Calculations on an H atom (neighbours Ga at 1.60 Å (which has 3 O), Zn at 1.77 Å (3 O); nearest O at 2.64 and 2.73 Å) at interstitial H (charge -1; as H on metal; nearest metals Ga at 1.6 Å, Zn at 1.8 Å, Zn at 2.9 Å, Zn at 3.2 Å and Zn at 3.3 Å) in a-InGaZnO<sub>4</sub> with r2SCAN meta-GGA (remark: such values missed their lab check, which had only other elements; a learned potential made the glass; the structure isn't a minimum in HSE06; usually not the lowest form at this charge) yield a quadrupole coupling C_Q of ²H of 0.077 MHz and a field-gradient asymmetry η of 0.28.